| Compound | Symmetry | Theory | Density [g/cm³] | Mean distance to the nearest neighbour [Å] | Mean distance from Fe to its 2 nearest neighbours [Å] |
|---|---|---|---|---|---|
| Hf2FeN2 | I4/mmm | r²SCAN | 12.52 | 2.058 | 1.943 |